{"compound": "GaAs (gallium arsenide)", "space_group": "#216", "system": "Te_As at the Ga core of the 90° Shockley partial dislocation, Burgers vector 1/6⟨112⟩, line along ⟨110⟩, glide plane (111), core structure: glide set, with the double-period reconstruction, one defect per 16.0 Å of line", "method": "DFT (r2SCAN)", "nearest-neighbour distance of Te in the bulk, charge state +1 [Å]": 2.68, "Löwdin charge of Te in the bulk, charge state +1 [e]": 0.30}